Calculations on Al₃NdO₈Pb₂ [Pn3̄m] with r²SCAN yield an electron effective mass m* of 0.80 m_0.
With r²SCAN+rVV10, we obtain for AsBa₂PSn [P2₁/m] an electron effective mass m* of 0.50 m_0.
Calculations on Cl₈Cu₂KV [P1̄] with r²SCAN+rVV10 yield an electron DOS mass m_de of 7.4 m_0, a conduction band effective density of states N_c at 300 K of 5e+20 per cm³, an energy distance to the next-lowest conduction band with the same spin orientation of 0.03 eV, an effective mass of holes of 13 m_0, a hole density-of-states effective mass of 13 m_0 and an effective density of states for holes at T = 300 K of 1.1e+21 per cm³.
With r²SCAN, we obtain for BaMnO₆Rh [P312] an enthalpy of formation of -1.7 eV per atom.
Calculations on Ca2MgZn7 [P-4m2] with r²SCAN yield a Fermi-level DOS projected onto Ca 3d orbitals (per eV per Ca atom) of 0.68 and a Fermi-level DOS projected onto Zn 3d orbitals (per eV per Zn atom) of 0.007.
With r²SCAN, we obtain for CrMn₂Ti [P4/mmm] an unscreened Drude plasma energy of 5.40 eV, a smallest principal Drude plasma energy ħω_p of 4.90 eV, an energy of the lowest plasmon mode of 16.05 eV, a solar absorptivity of the opaque material of 45 %, a visible light transmission (VLT) through a 10 nm film of 33 % and a spectral width of the hyperbolic regime of 0.00 eV.
Calculations on NpPt₃Rb₂S₆ [Fmmm] with r²SCAN+rVV10 yield an electron effective mass m* of 11.00 m_0.
With r²SCAN, we obtain for Ba₂F₈Zn [C2/m] a ρ of 5.05 g/cm³.